Calculations on a (0001)-oriented Ta$_2$Mo$_5$ surface in No. 166 (slab thickness = 12.8 Å) with DFT-r2SCAN yield a surface energy of 3.11 J/m².
With r2SCAN+D3(BJ), we obtain for a (100)-oriented BaSrRhO$_3$ surface in No. 12 (slab thickness = 13.0 Å) a surface energy of 0.80 J/m².
Calculations on a (010)-oriented TaCo$_6$Al$_5$ surface in No. 65 (slab thickness = 12.2 Å) with DFT-r2SCAN (remark: doubtful) yield a surface energy of 2.08 J/m².
Calculations on the (100) surface of Cu2In2Sb in C2/m (12.8 Å film) with DFT (LDA) (remark: doubtful: it includes the strain energy of another functional's geometry) yield a surface energy of 0.65 J/m².
With HSE12, we obtain for a (1 0 0)-oriented monoclinic BiAgBaS3 surface in P21/m, #11 (8.2 Å film) (remark: doubtful: it includes the strain energy of another functional's geometry) a surface energy of 0.42 J/m².
Calculations on a (10$\bar{1}$0)-oriented CaMgIn surface in No. 189 (slab thickness = 13.8 Å) with PET-OMAD-S (machine-learned potential) yield a surface energy of 0.80 J/m².
Calculations on a (11$\bar{2}$0)-oriented NiAgCu$_2$ surface in No. 160 (slab thickness = 6.6 Å) with DFT-HSE06 (remark: doubtful: it includes the strain energy of another functional's geometry) yield a surface energy of 1.01 J/m².
Calculations on a (110)-oriented LuPo surface in No. 225 (slab thickness = 8.7 Å) with PET-MAD-S 1.6 (machine-learned potential) yield a surface energy of 0.56 J/m².
With r2SCAN+rVV10, we obtain for a (100)-oriented Sc$_4$RuCo surface in No. 97 (slab thickness = 15.6 Å) a surface energy of 1.46 J/m².
Calculations on the (110) surface of CuAsTe3 in Cmc21 (12.4 Å film) with DFT-PBEsol yield a surface energy of 0.20 J/m².
With DFT-r2SCAN, we obtain for the (11-20) surface of Zn3S2Se in P3m1 (5.8 Å film) a surface energy of 0.52 J/m².
Calculations on the (110) surface of Ti2NbSn in Ama2 (6.4 Å film) with DFT-r2SCAN yield a surface energy of 1.83 J/m².
With WC, we obtain for a (110)-oriented Ti$_2$Ni$_3$Si$_4$ surface in No. 64 (slab thickness = 7.0 Å) (remark: doubtful: it includes the strain energy of another functional's geometry) a surface energy of 2.19 J/m².
With DFT-PBEsol, we obtain for a (010)-oriented Mg$_2$CdSe$_3$ surface in No. 9 (slab thickness = 19.0 Å) a surface energy of 0.43 J/m².
Calculations on the (010) surface of ZrMoN2 in Pnma (4.5 Å film) with PET-MAD-S 1.6 (machine-learned potential) yield a surface energy of 2.50 J/m².
With DFT-PBEsol, we obtain for the (100) surface of CdHg4Te5 in I-4m2 (4.6 Å film) a surface energy of 0.17 J/m².